Simulation summary

Task: estimate the HSE result for the (110) surface of CaScZnGa (F-43m) (9.7 Å film).
Answer: vacuum work function 3.24 eV

Task: estimate the r2SCAN+D3(BJ)+SOC result for HfZr4C4N (0 0 1) (I4/mmm) (film thickness 11.6 Å).
Answer: vacuum work function 3.54 eV

Task: estimate the r²SCAN result for Ag2Te2Se (1 0 0) (C2/m) (film thickness 13.8 Å).
Answer: vacuum work function 5.14 eV

Task: estimate the HSE result for the (10-10) surface of Y3MnAl3Ge2 (P-62m) (17.9 Å film) (remark: not the ground state).
Answer: vacuum work function 2.90 eV

Task: estimate the HSE result for a slab model of the (11-20) surface of gadolinium diboride (GdB2) (~8 Å thick).
Answer: vacuum work function 2.84 eV

Task: estimate the HSEsol result for TiRhP (10-10) (P-62m) (film thickness 10.8 Å).
Answer: vacuum work function 3.71 eV

Q: What does r²SCAN give for TaRuSi (0 1 0) (P21/m) (film thickness 7.4 Å)?
A: The vacuum work function is 4.53 eV.

Q: What does WC give for RhPt2Ge4 (0 1 0) (C2/m) (film thickness 6.7 Å)?
A: The vacuum work function is 4.40 eV.

Q: What does rev-vdW-DF2 give for ThSi2-type yttrium disilicide (1 1 0) (film thickness 11.1 Å)?
A: The vacuum work function is 4.08 eV.
As measured, YSi2 (phase not stated) has a work function of 3 eV.

Task: estimate the HSE result for a slab model of the (10-10) surface of ScRuIn (film thickness ~11 Å, plane indexed on the ordered lattice, Cd replacing the outermost In atoms).
Answer: vacuum work function 3.96 eV

Task: estimate the EV93 result for the (110) surface of BaSrMgIn (F-43m) (8.8 Å film).
Answer: vacuum work function 2.54 eV

Task: estimate the DFT-LDA result for the (001) surface of TiVSn (I4/mmm) (14.3 Å film).
Answer: vacuum work function 4.05 eV

Task: estimate the r²SCAN result for TaNb2Al (1 1 0) (P4/mmm) (film thickness 7.2 Å).
Answer: vacuum work function 4.78 eV

Q: What does DFT-LDA give for Ru2CoNi2Al5 (1 1 0) (P4mm) (film thickness 4.2 Å)?
A: The vacuum work function is 4.88 eV.

Q: What does r²SCAN give for Ru2Co2NiAl5 (11-20) (R-3m) (film thickness 6.1 Å)?
A: The vacuum work function is 4.81 eV.

Q: What does TM give for MgYPt2 (1 1 0) (P4/mmm) (film thickness 4.9 Å) (remark: doubtful)?
A: The vacuum work function is 3.69 eV.